Computed values

| Crystal | System | Theory | Length of its F-Ge bond to the surface (before the kick) [Å] | Bader charge of the kicked F (before the kick) [e] |
|---|---|---|---|---|
| bare buckled-dimer Ge(100)-p(2×2) + F (3.1 nm⁻²) | recoil ejection of F from the surface, kick along the outward normal to the F atom, which has 1 F-Ge bond to the surface and is outermost, 1.28 nm² cell at 0 K | r²SCAN | 1.77 | -0.67 |